We ran BEEF-vdW on RbInPo (No. 11) and found that its electronic density of states near the Fermi level (within about 0.4 eV) is 0.101 states/eV per atom.
We ran r2SCAN meta-GGA on a (112̄0)-oriented surface of Ru₃Ir (No. 187) (6.7 Å thick layer) and found that its electronic density of states near the Fermi level (within about 0.2 eV) is 1.224 states/eV per atom.
We ran AM05 on Sn substituting for Si in Pt3Si (Pnma) (1 in 8) and found that its electronic density of states near the Fermi level (within about 0.4 eV) is 0.322 states/eV per atom.
We ran DFT-LDA on Hf3Ga3AlTl5 (F222) and found that its electronic density of states near the Fermi level (within about 0.4 eV) is 0.345 states/eV per atom.
We ran r2SCAN+rVV10 on a (0001)-oriented surface of MnNi₃ (No. 194) (4.0 Å thick layer) and found that its magnetic moment is 1.49 μB/atom.
We ran HSE06 hybrid DFT on the (001) surface of TlAt (Fm-3m) (3.5 Å film) and found that its calculated lowest direct bandgap is 2.873 eV.
We ran r2SCAN meta-GGA on a neutral germanium-site vacancy (V_Ge) (site 8 of 8) in ordered Sn₀.₂Ge₀.₈ (No. 8) (Ge-rich limit, 30-atom supercell) and found that its formation energy E_f is 2.10 eV.
When Ba5Pb3O8 (I4mm) is calculated with r2SCAN meta-GGA (remark: doubtful: it includes the strain energy of another functional's geometry), the excess enthalpy over a mechanical mixture of P4/nmm PbO and P4/nmm BaO is -4.588 meV atom⁻¹.
When cadmium-site iridium (Ir_Cd) in stannite-type Cu₂CdSnTe₄ (1 out of 4) is calculated with EV93 (remark: doubtful: the moment doesn't fit the electron count, so bands are partly filled on this k-mesh), the cell spin magnetic moment is 0.652 μ_B and the highest spin moment of any atom is 0.246 μ_B.
We ran MS0 on CdBe₂SeS₂ (No. 9) (remark: doubtful: it includes the strain energy of another functional's geometry) and found that its ΔH_f is -0.90 eV/atom.
We ran DFT (PBEsol) on a neutral oxygen self-interstitial (Oᵢ) in Hf₂WIrO₈ (No. 65) (cell size N_atoms = 24) and found that its cell spin magnetic moment is 0.000 μ_B and its highest spin moment of any atom is 0.000 μ_B.
We ran HSE06 hybrid DFT on Pd₄Cu₃Sn₂ (No. 12) (remark: doubtful: it includes the strain energy of another functional's geometry) and found that its ΔH_f is -0.48 eV/atom.